r2SCAN on HSE06 geometries run on monoclinic HfO2 (P21/c), S on O's site, charge -1, spin 1/2, on the O site with 3 Hf at a mean 2.08 Å, about C1 symmetry, nucleus: Hf with 7 O at 2.06 to 2.27 Å, 3.13 Å from the atom with the most spin (remark: hardly checked against measurements for such a metal; the orbital term is left out, and may be large; the isotropic part lacks core polarization) finished: A_iso(¹⁷⁷Hf) = -29.1 MHz, dipolar ¹⁷⁷Hf hyperfine coupling constant T (A∥ = a_iso + 2T) = 5.23 MHz